First-principles data

Within MACE-MPA-0 (machine-learned potential), MgIr2Ga2 (No. 127) is found to have an atomic volume of 15.4 Å3/atom.
Hf2VS2Se4 (No. 164) (-1.6% [0001] uniaxial strain) was studied in r2SCAN+rVV10, where its atomic volume equals 22.4 Å3/atom.
Ag2ZnSiTe4 (I-42m) was studied in r2SCAN-L, where its hole effective mass (harmonic mean over directions) equals 0.173 m_0.
fct CoPt ([100]–[001] shear strain: +3.38%) was studied in PBEsol+DMFT, where its largest long-lived d-shell local moment in the paramagnetic state equals 1.397 μ_B, its largest unscreened (instantaneous) d-shell local moment equals 1.846 μ_B and its effective mass enhancement equals 3.221.
Within r2SCAN-L, Sc4ZnCdGa2 (No. 123) is found to have a DOS within ~0.2 eV of EF of 0.698 states/eV per atom.
Ga3Al3Sb2PAs3 (No. 8) was studied in hybrid DFT (HSE06), where its atomic volume equals 24.3 Å3/atom.
Within PET-OMat-S (machine-learned potential), LaAgSb (P63/mmc) (remark: without LO-TO splitting) is found to have a highest Γ-point phonon frequency of 142 cm-1.
Within MACE-MPA-0 (machine-learned potential), RhCo3Ni2Ga6 (I4/mmm) is found to have a bulk elastic modulus of 166 GPa.
Within DFT (r2SCAN), Cd4ZnHgSe6 (No. 1) is found to have a formation energy from the elements of -0.67 eV per atom.
Within rSCAN, NaBrF2 (No. 166) (-1.2% biaxial strain parallel to (0001)) is found to have a strain-induced change in total energy of 1.032 meV atom⁻¹ and a mean in-plane stress σ∥ (positive = tensile) of -0.567 GPa.
TiNi2Pt (No. 123) was studied in DFT-PBEsol, where its formation energy from the elements equals -0.68 eV per atom.
Within HISS, CoNi4 (No. 87) is found to have a total magnetic moment per atom of 0.97 μB/atom.
Within DFT-PBEsol, MgCd2Te3 (No. 21) (C222 atomic arrangement with 13% mixed pairs) is found to have a mass per unit volume of 5.823 g/cm^3, a mean NN distance of 2.826 angstrom, an a-axis lattice constant of 4.495 angstrom, a unit cell dimension b of 7.754 angstrom and a c-axis lattice parameter of 20.68 angstrom.
BiSF (No. 186) was studied in PET-MAD-S 1.6+D3(BJ) (machine-learned potential), where its elastic modulus C44 equals 14.71 GPa and its Poisson's ratio (Voigt–Reuss–Hill average) equals 0.326.
Ta3HgN (No. 63) was studied in MACE-MPA-0 (machine-learned potential), where its bulk elastic modulus equals 178 GPa.
Mn7Sn (No. 225) was studied in PET-OMat-S (machine-learned potential), where its Voigt–Reuss–Hill shear modulus equals 57.61 GPa, its aggregate Young's modulus Y (VRH) equals 159.1 GPa, its elastic modulus C11 equals 245.3 GPa, its elastic modulus C12 equals 211.3 GPa, its elastic modulus C44 equals 122.0 GPa and its Poisson's ratio (Voigt–Reuss–Hill average) equals 0.381.